Formula, Space group, Method, "S (undoped, τ ∝ 1/DOS, 600 K) [uV/K]", "S (undoped, τ ∝ 1/DOS, 900 K) [uV/K]"
Ba₂Sr₂As₂O, I4/mmm, HSE06 + spin-orbit coupling, -388, -357